Computed values

Calculations on Si(nPr)(OMe)3 adsorbed on bare W(110) (coverage 0.67 per nm², reacted: split into SiC5H13O2 (on W) and CH3O (on W), 1 Si-O bond opened) with r²SCAN+rVV10 (remark: this method missed its lab check; other products may be lower) yield a reactive adsorption energy relative to the gas-phase molecule (negative = exothermic) of -2.76 eV.
Calculations on a C dangling bond with three Si neighbors and an added F atom near the 4H-SiC(11-20)/SiO2 interface (depth 0.9 Å in 4H-SiC, interface 1) with HSE06 (remark: one site in one model) yield a net spin polarization N↑ − N↓ in charge state 0 of 0.00 μ_B, a shortest bond distance from the F atom, to a neighbouring C, charge state 0 of 1.418 Å and an intrinsic atomic orbital charge, F atom, q = 0 of -0.31 e.
Calculations on a Zn atom (bonded to 5 O; 3.91 Å from the defect) at an O vacancy (charge 0; the missing O was bonded to 1 In, 1 Ga and 2 Zn; nearest metals Ga at 1.7 Å, Zn at 1.9 Å, Zn at 2.0 Å, In at 2.9 Å and Ga at 3.2 Å) in amorphous indium gallium zinc oxide with an atomic ratio of In:Ga:Zn = 4:2:3 with r2SCAN (remark: such values missed their lab check; a learned potential made the glass) yield a ⁶⁷Zn quadrupole coupling C_Q (eQV_zz/h) of 7.3 MHz and an asymmetry parameter of the nuclear quadrupole interaction of 0.74.
With PBEsol (partly with r²SCAN force constants) + T-matrix and Boltzmann transport, we obtain for substitutional As on the O site in baddeleyite-type hafnium dioxide (threefold-coordinated O site, -1 charge state, off-center As, free-carrier scattering neglected, defect concentration 1×10²⁰ cm⁻³, directionally averaged) (remark: the same calculation in r2SCAN missed its lab check on dopants that give free carriers; the defect's scattering is probably a little low; the host's anharmonic force constants fit less well than usual) a reduction in lattice thermal conductivity at 300 K of 27 % and an extra thermal resistivity at T = 300 K of 29 m K/kW.
Calculations on the non-polar Pbcn phase of Hf0.5Zr0.5O2 with 3.12% of the cations replaced by Ge (unstressed, disorder represented by a single Zr16Hf15GeO64 quasirandom cell) with HSE06 on r²SCAN+rVV10 geometries (remark: not checked against measurements) yield a relative energy with respect to the ferroelectric Pca2_1 phase of 8.2 meV per formula unit.
Calculations on substitutional Os on the Ru site at the maximum of the generalized stacking fault energy (GSFE) curve for 1/3[1-100] slip on the (0001) plane in ruthenium metal (Ru) [P63/mmc] with r2SCAN yield a Q_Bader(Os), site nearest the fault plane of -0.14 e, a distance between osmium and its closest atom, for Os on the site nearest the fault plane of 2.622 Å, a net atomic charge of Os from Bader analysis, far from the fault of -0.11 e, a dNN(Os) far from the fault of 2.636 Å and a V_rel (far from the fault) of 0.5 Å3.
Calculations on a Si atom (in Cl5Si2; bonded to 2 Cl and Si, and to Co of the surface) of reacted Si2Cl6 (split into Cl5Si2 (on Co) and Cl (on Co and Si)) on bare CoSi2(111), ending in a Si-Co-Si trilayer (coverage 0.91 per nm²) with RPBE ΔSCF on r²SCAN+rVV10 geometries (remark: not checked against measurements; other products may be lower) yield a Si 2p3/2 core-level shift relative to Si bonded to 3 Cl and one Si in gas-phase Si2Cl6 after adding the work function of the adsorbate-free surface of -3.21 eV.
Calculations on a substitutional N impurity in elemental silicon (Si) (charge 0, spin 1/2, about C3v symmetry, nucleus: Si with 3 Si at 2.32 Å, with the most spin) with PBEsol on HSE06 geometries yield a Voronoi spin population of the atom of 0.399 electrons.
With rev-vdW-DF2, we obtain for a bilayer of α-In2Se3 (fourfold side down) on α-In2Se3 (fourfold side up) sliding from AcBbA BaAcB to AcBbA CbBaC stacking (anion positions in capital letters, lowest atomic plane first) (remark: not checked against measurements; sensitive to the choice of valence shells) an interlayer binding energy (in AcBbA CbBaC stacking) of 16.12 meV/Å² and a peak interlayer shear stress (out of AcBbA CbBaC stacking) of 378 MPa.
Calculations on W substituting for Al at the Σ5 (210)[001] symmetric tilt grain boundary in L12 Al3Sc (substituting for Al 3.9 Å from the boundary plane, one solute atom per 1.12 nm²) with r2SCAN (remark: not checked against measurements) yield a solute segregation energy, referenced to a substitutional site in bulk Al3Sc (negative values favour segregation) of -0.37 eV.
Calculations on substitutional Cl on the P site in indium(III) phosphide (InP) (defect charge +2, concentration 1e20 cm⁻³, carrier-phonon scattering not included) with HSE06 (partly with r²SCAN force constants) + T-matrix and Boltzmann transport (remark: the same calculation in r2SCAN missed its lab check on dopants that give free carriers; the defect's scattering is probably a little low) yield an average inverse relaxation time for phonon-defect scattering at 0.5 THz of 0.11 ns⁻¹, an average inverse relaxation time for phonon-defect scattering at 1 THz of 3.4 ns⁻¹, an average inverse relaxation time for phonon-defect scattering at 1.5 THz of 77 ns⁻¹, an average inverse relaxation time for phonon-defect scattering at 2 THz of 49 ns⁻¹ and an average inverse relaxation time for phonon-defect scattering at 3 THz of 55 ns⁻¹.
Calculations on vacancy-mediated Mo diffusion in iridium (Ir) [Fm-3m] (Ir-site substitutional–vacancy pair, vacancy also on the Ir site) with r2SCAN yield a QTAIM (Bader) net atomic charge of Mo at the saddle point of 1.23 e, a m_Mo at the TS of 0.59 μ_B, a relaxation volume at the saddle point of -1.1 Å3 and a shortest Mo-Ir interatomic distance at the saddle point of 2.46 Å.
Calculations on the initial uptake of bis(ethylcyclopentadienyl)ruthenium after the inhibitor benzotriazole (100 Pa; a full layer wherever it stays) on uncovered Cu(111) compared with a SiOCH surrogate, methylated amorphous SiO2 carrying 2.8 Si-bound CH3 and 1.4 OH per nm² (precursor pressure of 10 Pa) with transition-state theory on rev-vdW-DF2//r²SCAN+rVV10 (no better than guessing on published processes) (remark: this method missed its lab check on sticking probabilities; first steps on ideal surfaces, not a film's selectivity; one patch of a glass that a learned potential made; the limits are for a further step that takes 1 s or no time; the slab may have a lower form; this approach missed its lab check on selectivity; uptake on Cu(111) is rough; uptake on SiOCH may be too high) yield a lower limit of log10 of the uptake-rate ratio Cu(111)/SiOCH at 150 °C of -30.5 and a maximum log10 ratio of uptake rates, Cu(111) over SiOCH, at 150 °C (upper bound) of -27.5.
Calculations on a layer of C adatoms on the N-terminated ε-TaN(10-11) surface (slab cell with a surface area of 1.12 nm²) with RPBE//rev-vdW-DF2 (remark: not checked against measurements; the surface itself rearranges; lies above a mixture of thinner and denser layers in rev-vdW-DF2) yield an average formation energy per adsorbed species at 7.1 per square nanometre, relative to CH4 and H2 in the gas phase of 3.06 eV.
With r²SCAN+rVV10, we obtain for a wurtzite ZnO(0001) capacitor with Ru(0001) electrodes under short-circuit boundary conditions (8 cation planes thick, hcp Ru strained to fit the film, abrupt single-domain model, at the interface that the polarization points toward) (remark: not checked against measurements) a film–electrode spacing, measured from the outermost cations to the first electrode plane of 2.39 Å, a buckling of the interfacial electrode plane of 0.06 Å, a σ_Bader (electrode half next to the interface) of -0.92 e/nm², a Bader atomic charge averaged over the film's outermost O atoms of -1.24 e and a maximum protrusion of film oxygen beyond the film's outermost cations of -0.72 Å.
With r2SCAN, we obtain for Cu on B's site in cubic BAs [F-43m] (charge -2) an isotropic on-site force constant of Cu of 14.5 eV/Å².